When Sc2WTe5 (No. 1) is calculated with r2SCAN+rVV10, the formation energy per atom is -0.70 eV per atom. When Cr2GaGe (No. 123) is calculated with DFT-r2SCAN, the formation energy per atom is 0.02 eV per atom. When Zn3ZrS5 (No. 51) is calculated with r2SCAN+rVV10, the formation energy per atom is -1.19 eV per atom. When Cu5Cr2TiO8 (C2/m) is calculated with r2SCAN+U, the formation energy per atom is -1.65 eV per atom. We ran r2SCAN+rVV10 on NiBSb2 (No. 139) and found that its formation energy per atom is 0.11 eV per atom. When Ge2SiS6 (No. 24) is calculated with r2SCAN+rVV10, the formation energy per atom is -0.52 eV per atom. We ran r2SCAN+rVV10 on AuInMoS4 (No. 115) and found that its formation energy per atom is -0.55 eV per atom. When InSb (No. 166) is calculated with r2SCAN+rVV10, the formation energy per atom is -0.15 eV per atom. In the lab, InSb (cubic, F-43m) shows a formation enthalpy of -30.5 kJ/mol (298 K). We ran r2SCAN+rVV10 on CaAlC2 (No. 2) and found that its formation energy per atom is -0.27 eV per atom. We ran DFT-r2SCAN on MgSi5 (No. 63) and found that its formation energy per atom is 0.02 eV per atom. We ran DFT-r2SCAN on LiCd3Co4Mn8S16 (P-4m2) and found that its formation energy per atom is -0.90 eV per atom. When V2OCl4 (P-1) is calculated with r2SCAN+U+rVV10, the formation energy per atom is -1.62 eV per atom. We ran DFT-r2SCAN on Fe7Al (No. 166) and found that its formation energy per atom is -0.08 eV per atom. We ran DFT-r2SCAN on Ni2ZnGe (Fm-3m) and found that its formation energy per atom is -0.21 eV per atom. We ran r2SCAN+U on SrMnWO6 (No. 2) and found that its formation energy per atom is -2.43 eV per atom. When Mg4Mn3Ga3 (Pmna) is calculated with DFT-r2SCAN, the formation energy per atom is -0.17 eV per atom. When GeSe3 (P21/c) is calculated with r2SCAN+rVV10, the formation energy per atom is -0.20 eV per atom. When Ba2Sr2BeO5 (No. 2) is calculated with DFT-r2SCAN, the formation energy per atom is -2.77 eV per atom. When Mo3ReO12 (No. 75) (nonmagnetic calculation) is calculated with r2SCAN+U, the formation energy per atom is -1.88 eV per atom. When Ba3Sn3Bi4 (I-43d) is calculated with DFT-r2SCAN, the formation energy per atom is -0.55 eV per atom. When MgGeBi2 (R-3m) is calculated with r2SCAN+rVV10, the formation energy per atom is 0.11 eV per atom. When Rb7InGe8Te12 (No. 146) is calculated with r2SCAN+rVV10, the formation energy per atom is -0.51 eV per atom. When Ru2Ag3As5 (No. 36) is calculated with r2SCAN+rVV10, the formation energy per atom is -0.15 eV per atom. We ran DFT-r2SCAN on CsFeO2 (No. 122) and found that its formation energy per atom is -1.79 eV per atom.